Task: estimate the r2SCAN result for BiLaRbKSe₄ in P2/m.
Answer: highest zone-centre vibration of the computed cell 167.3 cm⁻¹ and energy of mixing from Rb2LaBiSe4 and K2LaBiSe4 in the P2/m structure 6.419 meV/atom

Task: estimate the PET-OMAD-S (machine-learned potential) result for PbGeP₂ in I4̄2d.
Answer: highest zone-centre vibration of the computed cell 368.5 cm⁻¹

Q: What does r2SCAN give for Hg₂Cd₂Se₂STe in Pm?
A: The highest zone-centre vibration of the computed cell is 242.3 cm⁻¹ and the energy of mixing from Cd2Hg2Se3Te and Cd2Hg2S3Te in the Pm structure is 2.019 meV/atom.

Task: estimate the PBEsol result for MnZn₃Te₄ (manganese zinc telluride) in P4̄2m (+1.6% (110) biaxial strain, out-of-plane dimension fixed).
Answer: highest zone-centre vibration of the computed cell 202.9 cm⁻¹, largest spin moment on one atom 4.250 μB, energy relative to the unstrained cell 4.864 meV/atom and mean in-plane stress, positive in tension 1.665 GPa

Q: What does r2SCAN+D4 give for Al₄S₄TeSe in Imm2?
A: The highest zone-centre vibration of the computed cell is 498.6 cm⁻¹ and the energy of mixing from Al2S2Se and Al2S2Te in the I41md structure is 1.498 meV/atom.

Task: estimate the r2SCAN result for Mg₂VAs₃ (magnesium vanadium arsenide) in Cmc2₁.
Answer: highest zone-centre vibration of the computed cell 351.0 cm⁻¹

Q: What does MACE-MPA-0 (machine-learned potential) give for InLaOTe₂ in Pca2₁ (at the lattice parameters of LaGaOTe₂)?
A: The highest zone-centre vibration of the computed cell is 447.3 cm⁻¹.

Task: estimate the HSE06 result for PbMgCs₂Se₃S in Cm.
Answer: highest zone-centre vibration of the computed cell 307.6 cm⁻¹ and energy of mixing from Cs2MgPbSe4 and Cs2MgPbS4 in the I-42m structure 1.893 meV/atom

Q: What does HSE06 give for GaAl₂B₂P₅ in Cm?
A: The highest zone-centre vibration of the computed cell is 707.5 cm⁻¹ and the energy of mixing from Al3B2P5 and Ga3B2P5 in the Imm2 structure is -1.305 meV/atom.

Task: estimate the SevenNet-0 (machine-learned potential) result for SrCdC2N4 in Cmcm.
Answer: highest zone-centre vibration of the computed cell 2225 cm⁻¹

Task: estimate the r2SCAN result for BaSr₂NiO₄ (barium strontium nickel oxide) in C2/c.
Answer: highest zone-centre vibration of the computed cell 632.5 cm⁻¹, largest spin moment on one atom 1.371 μB and energy of mixing from Ba3NiO4 and Sr3NiO4 in the R-3c structure 19.43 meV/atom

Task: estimate the r2SCAN result for CaFeOS in Cmc21 (on the lattice of CaCoOS).
Answer: highest zone-centre vibration of the computed cell 680.6 cm⁻¹ and largest spin moment on one atom 3.068 μB